unfunctionalized NiAl(110), ordered monolayer of the phosphonic acid C10H6F17O3P (R-PO(OH)2 → RPO3H* + ½ H2, R = 1H,1H,2H,2H-perfluorodecyl), molecules packed at 3.46 per nm², 2 to a cell; optB88-vdW on rev-vdW-DF2 geometries (remark: not checked against measurements); SAM formation energy per molecule vs the unfunctionalized surface and gas-phase precursor (negative if exothermic) -3.54 eV
unfunctionalized AlN(10-10), ordered monolayer of the sulfonic acid C10H5F17O3S (R-SO3H → RSO3* + H*, R = 1H,1H,2H,2H-perfluorodecyl, H* on a surface anion), molecules packed at 3.24 per nm², 1 to a cell; r²SCAN+rVV10 on rev-vdW-DF2 geometries (remark: not checked against measurements); SAM formation energy per molecule vs the unfunctionalized surface and gas-phase precursor (negative if exothermic) -6.08 eV
bare WC(0001), ending in W, ordered monolayer of the amine C8H19N (R-NH2 → RNH2*, R = octyl), molecules packed at 5.47 per nm², 2 to a cell; optB88-vdW on rev-vdW-DF2 geometries (remark: not checked against measurements); SAM formation energy per molecule vs the unfunctionalized surface and gas-phase precursor (negative if exothermic) -1.86 eV
bare Al(111) substrate, ordered monolayer of the thiol C11H22S (R-SH → RS* + ½ H2, R = undec-10-enyl), molecules packed at 3.63 per nm², 1 to a cell; rev-vdW-DF2 (remark: not checked against measurements; a thicker slab binds a little more weakly); SAM formation energy per molecule vs the unfunctionalized surface and gas-phase precursor (negative if exothermic) -2.06 eV; SAM formation energy per area vs the unfunctionalized surface and gas-phase precursor (favorable when negative) -7.5 eV/nm²
bare tetragonal SrTiO3(001), SrO-ended, ordered monolayer of C6H6O (R-OH → RO* + H*, R = phenyl, H* on a surface anion), molecules packed at 4.95 per nm², 3 to a cell; rev-vdW-DF2 (remark: not checked against measurements); SAM formation energy per molecule vs the unfunctionalized surface and gas-phase precursor (negative if exothermic) -1.64 eV; SAM formation energy per area vs the unfunctionalized surface and gas-phase precursor (favorable when negative) -8.1 eV/nm²
bare Cu(110) substrate, ordered monolayer of the phosphonic acid C6H7O3P (R-PO(OH)2 → RPO3H* + ½ H2, R = phenyl), molecules packed at 4.46 per nm², 2 to a cell; BEEF-vdW on rev-vdW-DF2 geometries (remark: not checked against measurements; a thicker slab binds a little more weakly; a proton has passed between the heads, so the equation gives their average form); SAM formation energy per molecule vs the unfunctionalized surface and gas-phase precursor (negative if exothermic) -1.53 eV
unfunctionalized GaN(10-10), ordered monolayer of the thiol C6H6S (R-SH → RS* + H*, R = phenyl, H* on a surface anion), molecules packed at 3.04 per nm², 1 to a cell; r²SCAN+rVV10 on rev-vdW-DF2 geometries (remark: not checked against measurements); SAM formation energy per molecule vs the unfunctionalized surface and gas-phase precursor (negative if exothermic) -3.26 eV
bare Ta(110), ordered monolayer of the carboxylic acid C7H6O2 (R-COOH → RCOO* + ½ H2, R = phenyl), 3.72 molecules per nm², 2 per cell; optB88-vdW on rev-vdW-DF2 geometries (remark: not checked against measurements; a carboxylate has bent over, and binds through its carbon too); SAM formation energy per molecule vs the unfunctionalized surface and gas-phase precursor (negative if exothermic) -3.81 eV
bare Rh(111) substrate, ordered monolayer of the phosphonic acid C8H19O3P (R-PO(OH)2 → RPO3* + H2, R = octyl), molecules packed at 3.22 per nm², 1 to a cell; rev-vdW-DF2 (remark: not checked against measurements); SAM formation energy per molecule vs the unfunctionalized surface and gas-phase precursor (negative if exothermic) -1.37 eV; SAM formation energy per area vs the unfunctionalized surface and gas-phase precursor (favorable when negative) -4.4 eV/nm²; work function of the bare surface 5.46 eV
bare Pd(111) substrate, ordered monolayer of the amine C6H7N (R-NH2 → RNH2*, R = phenyl), molecules packed at 3.81 per nm², 2 to a cell; optB88-vdW on rev-vdW-DF2 geometries (remark: not checked against measurements; r2SCAN+rVV10's magnetism here may be an artefact); SAM formation energy per molecule vs the unfunctionalized surface and gas-phase precursor (negative if exothermic) -1.32 eV
hydroxylated α-Al2O3(0001), with 15.3 bridging OH per nm², ordered monolayer of the aminosilane C15H36N2Si (O-H* + R-SiMe2(NMe2) → O-SiMe2R* + HNMe2, R = 11-aminoundecyl), 2.56 molecules per nm², 2 per cell; BEEF-vdW on rev-vdW-DF2 geometries (remark: not checked against measurements); SAM formation energy per molecule vs the unfunctionalized surface and gas-phase precursor (negative if exothermic) -0.66 eV
bare Au(111) substrate, ordered monolayer of the alcohol C10H5F17O (R-OH → RO* + ½ H2, R = 1H,1H,2H,2H-perfluorodecyl), molecules packed at 2.29 per nm², 1 to a cell; rev-vdW-DF2 (remark: not checked against measurements; without the herringbone reconstruction); SAM formation energy per molecule vs the unfunctionalized surface and gas-phase precursor (negative if exothermic) 0.20 eV; SAM formation energy per area vs the unfunctionalized surface and gas-phase precursor (favorable when negative) 0.4 eV/nm²; work function of the bare surface 5.48 eV
unfunctionalized TiN(100), ordered monolayer of the phosphonic acid C11H23O3P (R-PO(OH)2 → RPO3H* + ½ H2, R = undec-10-enyl), molecules packed at 4.48 per nm², 2 to a cell; rev-vdW-DF2 (remark: not checked against measurements); SAM formation energy per molecule vs the unfunctionalized surface and gas-phase precursor (negative if exothermic) -3.79 eV; SAM formation energy per area vs the unfunctionalized surface and gas-phase precursor (favorable when negative) -17.0 eV/nm²; work function of the bare surface 3.19 eV
bare (-111)-oriented monoclinic ZrO2 surface, ordered monolayer of the carboxylic acid C7H5F9O2 (R-COOH → RCOO* + H*, R = 1H,1H,2H,2H-perfluorohexyl, H* on a surface anion), molecules packed at 2.25 per nm², 1 to a cell; BEEF-vdW on rev-vdW-DF2 geometries (remark: not checked against measurements); SAM formation energy per molecule vs the unfunctionalized surface and gas-phase precursor (negative if exothermic) -2.33 eV
bare Re(0001), ordered monolayer of the thiol C18H38S (R-SH → RS* + ½ H2, R = octadecyl), 5.08 molecules per nm², 1 per cell; BEEF-vdW on rev-vdW-DF2 geometries (remark: not checked against measurements); SAM formation energy per molecule vs the unfunctionalized surface and gas-phase precursor (negative if exothermic) -2.55 eV; work function of the bare surface 5.23 eV
bare Ru(0001), ordered monolayer of the phosphonic acid C6H2F5O3P (R-PO(OH)2 → RPO3H* + ½ H2, R = pentafluorophenyl), 2.65 molecules per nm², 1 per cell; optB88-vdW on rev-vdW-DF2 geometries (remark: not checked against measurements); SAM formation energy per molecule vs the unfunctionalized surface and gas-phase precursor (negative if exothermic) -2.50 eV